Computed values

LDA gives a (010) film of VMo2 (about 11 Å thick ({110} on the underlying cubic axes), with Nb for the outermost V) a density of states within about 0.2 eV of the Fermi level of 0.825 states/eV per atom.